Computed values

Be2GeSiP4 [I-4]; the Bethe-Salpeter equation for an X-ray absorption spectrum (on r2SCAN's bands) (remark: at one of Be's 2 sites); X-ray absorption cross section at the first maximum of the beryllium K edge from the Bethe–Salpeter equation 4.90 Mb